DFT results

## strontium selenogallate [P4/nbm, No. 125]
HSE results
calculated E_g: 2.7 eV

## PtSnSe [P2_13, No. 198]
r2SCAN, of the electrons alone, at long wavelengths results
refractive index: 4.673
optical anisotropy Δn: 0.000

## Li3CuCl4 [I4/mcm]
r2SCAN+rVV10 results
total magnetic moment per atom: 0.0 μ_B/atom

## Mg(SeCN)2 [C2/m]
HSE results
calculated min. direct gap: 4.90 eV